DFT results

Crystal; Space group; Case; Theory; Result
hexagonal Ba₃Te₂O₉; P6₃/mmc, hexagonal; 300 K; DFT-r2SCAN; "percentage ratio of third-order to harmonic forces under classical thermal sampling 14; percent 4-phonon contribution to τ⁻¹ of heat-carrying phonons 10; percentage of lattice thermal conductivity from wave-like tunnelling 13"
delta-HfN; -; 600 K; DFT-r2SCAN; "percentage ratio of third-order to harmonic forces under classical thermal sampling 19; percent 4-phonon contribution to τ⁻¹ of heat-carrying phonons 55; percentage of lattice thermal conductivity from wave-like tunnelling 0.00"
rhombohedral Ag₂Cr₃SbS₈; R3̄m, rhombohedral; 600 K; DFT-r2SCAN; "percentage ratio of third-order to harmonic forces under classical thermal sampling 24; percent 4-phonon contribution to τ⁻¹ of heat-carrying phonons 17; percentage of lattice thermal conductivity from wave-like tunnelling 10"
MgMnV(PO4)2F2; P-1; at 600 K; r2SCAN+U; "percentage ratio of third-order to harmonic forces under classical thermal sampling 20; percent 4-phonon contribution to τ⁻¹ of heat-carrying phonons 22; percentage of lattice thermal conductivity from wave-like tunnelling 26"
orthorhombic CdP₂; Pna2₁, orthorhombic; 300 K; DFT-r2SCAN; "percentage ratio of third-order to harmonic forces under classical thermal sampling 18; percent 4-phonon contribution to τ⁻¹ of heat-carrying phonons 9; percentage of lattice thermal conductivity from wave-like tunnelling 1"
cubic Cu₇Ag; Fm3̄m, cubic; 300 K; DFT-r2SCAN; "percentage ratio of third-order to harmonic forces under classical thermal sampling 18; percent 4-phonon contribution to τ⁻¹ of heat-carrying phonons 14"
gamma-Cu₂V₂O₇; -; 300 K; DFT-r2SCAN; "percentage ratio of third-order to harmonic forces under classical thermal sampling 16; percent 4-phonon contribution to τ⁻¹ of heat-carrying phonons 16; percentage of lattice thermal conductivity from wave-like tunnelling 19"
cubic Ti₃NbN₄; Pm3̄m, cubic; 300 K; DFT-r2SCAN; "percentage ratio of third-order to harmonic forces under classical thermal sampling 13; percent 4-phonon contribution to τ⁻¹ of heat-carrying phonons 33; percentage of lattice thermal conductivity from wave-like tunnelling 2"
cubic perovskite BaSnO₃; -; 300 K; DFT-r2SCAN; "percentage ratio of third-order to harmonic forces under classical thermal sampling 14; percent 4-phonon contribution to τ⁻¹ of heat-carrying phonons 13; percentage of lattice thermal conductivity from wave-like tunnelling 4"
trigonal NiSbAsO₆; P3̄1c, trigonal; 600 K; r2SCAN+U; "percentage ratio of third-order to harmonic forces under classical thermal sampling 16; percent 4-phonon contribution to τ⁻¹ of heat-carrying phonons 8; percentage of lattice thermal conductivity from wave-like tunnelling 7"
hexagonal AuInS₂; P6₃/mmc, hexagonal; 600 K; DFT-r2SCAN; "percentage ratio of third-order to harmonic forces under classical thermal sampling 28; percent 4-phonon contribution to τ⁻¹ of heat-carrying phonons 19; percentage of lattice thermal conductivity from wave-like tunnelling 4"
rhombohedral Zr₃TiS₈; R3̄m, rhombohedral; 300 K; r2SCAN+rVV10; "percentage ratio of third-order to harmonic forces under classical thermal sampling 18; percent 4-phonon contribution to τ⁻¹ of heat-carrying phonons 15; percentage of lattice thermal conductivity from wave-like tunnelling 5"
triclinic BaCoNb₂O₈; P1̄, triclinic; 600 K; r2SCAN+U; "percentage ratio of third-order to harmonic forces under classical thermal sampling 21; percent 4-phonon contribution to τ⁻¹ of heat-carrying phonons 24; percentage of lattice thermal conductivity from wave-like tunnelling 38"
monoclinic Mg₂MnSc₂S₆; C2/m, monoclinic; 600 K; DFT-r2SCAN; "percentage ratio of third-order to harmonic forces under classical thermal sampling 27; percent 4-phonon contribution to τ⁻¹ of heat-carrying phonons 19; percentage of lattice thermal conductivity from wave-like tunnelling 31"
C15 TaCo₂; Fd3̄m, cubic; 300 K; DFT-r2SCAN; "percentage ratio of third-order to harmonic forces under classical thermal sampling 11; percent 4-phonon contribution to τ⁻¹ of heat-carrying phonons 5; percentage of lattice thermal conductivity from wave-like tunnelling 2"
triclinic TiTaV₂O₆; P1, triclinic; 300 K; r2SCAN+U; "percentage ratio of third-order to harmonic forces under classical thermal sampling 18; percent 4-phonon contribution to τ⁻¹ of heat-carrying phonons 3; percentage of lattice thermal conductivity from wave-like tunnelling 2"
rhombohedral Sr₂SeS; R3̄m, rhombohedral; 600 K; r2SCAN+rVV10; "percentage ratio of third-order to harmonic forces under classical thermal sampling 25; percent 4-phonon contribution to τ⁻¹ of heat-carrying phonons 16; percentage of lattice thermal conductivity from wave-like tunnelling 3"
orthorhombic Ba₂CuF₆; Cmce, orthorhombic; 300 K; DFT-r2SCAN; "percentage ratio of third-order to harmonic forces under classical thermal sampling 23; percent 4-phonon contribution to τ⁻¹ of heat-carrying phonons 22; percentage of lattice thermal conductivity from wave-like tunnelling 37"
rhombohedral Bi₂TeSe₂; R3m, rhombohedral; 300 K; r2SCAN+rVV10; "percentage ratio of third-order to harmonic forces under classical thermal sampling 20; percent 4-phonon contribution to τ⁻¹ of heat-carrying phonons 7; percentage of lattice thermal conductivity from wave-like tunnelling 7"
triclinic Ta₆S; P1̄, triclinic; 300 K; DFT-r2SCAN; "percentage ratio of third-order to harmonic forces under classical thermal sampling 12; percent 4-phonon contribution to τ⁻¹ of heat-carrying phonons 3; percentage of lattice thermal conductivity from wave-like tunnelling 1"
La2CoMnO6; P21/c; at 300 K; r2SCAN+U; "percentage ratio of third-order to harmonic forces under classical thermal sampling 14; percent 4-phonon contribution to τ⁻¹ of heat-carrying phonons 5; percentage of lattice thermal conductivity from wave-like tunnelling 10"
trigonal CaAl₂Si₂O₈; P3̄c1, trigonal; 600 K; DFT-r2SCAN; "percentage ratio of third-order to harmonic forces under classical thermal sampling 19; percent 4-phonon contribution to τ⁻¹ of heat-carrying phonons 12; percentage of lattice thermal conductivity from wave-like tunnelling 13"
TiGeSi; C2/c; at 300 K; DFT-r2SCAN; "percentage ratio of third-order to harmonic forces under classical thermal sampling 15; percent 4-phonon contribution to τ⁻¹ of heat-carrying phonons 6; percentage of lattice thermal conductivity from wave-like tunnelling 1"
rhombohedral CeCr(BO₃)₂; R3̄, rhombohedral; 600 K; r2SCAN+U; "percentage ratio of third-order to harmonic forces under classical thermal sampling 19; percent 4-phonon contribution to τ⁻¹ of heat-carrying phonons 13; percentage of lattice thermal conductivity from wave-like tunnelling 14"
Gd2OS2; P21/c; at 600 K; DFT-r2SCAN; "percentage ratio of third-order to harmonic forces under classical thermal sampling 22; percent 4-phonon contribution to τ⁻¹ of heat-carrying phonons 8; percentage of lattice thermal conductivity from wave-like tunnelling 17"
Mg2TeSe; I-42d; at 300 K; r2SCAN+rVV10; "percentage ratio of third-order to harmonic forces under classical thermal sampling 22; percent 4-phonon contribution to τ⁻¹ of heat-carrying phonons 14; percentage of lattice thermal conductivity from wave-like tunnelling 1"
tetragonal Ba₄Sn₃O₁₀; I4/mmm, tetragonal; 300 K; DFT-r2SCAN; "percentage ratio of third-order to harmonic forces under classical thermal sampling 16; percent 4-phonon contribution to τ⁻¹ of heat-carrying phonons 9; percentage of lattice thermal conductivity from wave-like tunnelling 8"
tetragonal Ba₃Sc₂O₅Se; P4/mmm, tetragonal; 300 K; DFT-r2SCAN; "percentage ratio of third-order to harmonic forces under classical thermal sampling 14; percent 4-phonon contribution to τ⁻¹ of heat-carrying phonons 11; percentage of lattice thermal conductivity from wave-like tunnelling 6"
cubic Ba₂GaNbO₆; Fm3̄m, cubic; 600 K; DFT-r2SCAN; "percentage ratio of third-order to harmonic forces under classical thermal sampling 20; percent 4-phonon contribution to τ⁻¹ of heat-carrying phonons 11; percentage of lattice thermal conductivity from wave-like tunnelling 18"
KPaAs2; R-3m; at 600 K; r2SCAN+rVV10; "percentage ratio of third-order to harmonic forces under classical thermal sampling 28; percent 4-phonon contribution to τ⁻¹ of heat-carrying phonons 14; percentage of lattice thermal conductivity from wave-like tunnelling 2"
rhombohedral Mn₂ZrSnO₆; R3, rhombohedral; 600 K; r2SCAN+U; "percentage ratio of third-order to harmonic forces under classical thermal sampling 22; percent 4-phonon contribution to τ⁻¹ of heat-carrying phonons 14; percentage of lattice thermal conductivity from wave-like tunnelling 20"
monoclinic CsZn₄(BO₃)₃; P2/c, monoclinic; 600 K; DFT-r2SCAN; "percentage ratio of third-order to harmonic forces under classical thermal sampling 22; percent 4-phonon contribution to τ⁻¹ of heat-carrying phonons 34; percentage of lattice thermal conductivity from wave-like tunnelling 44"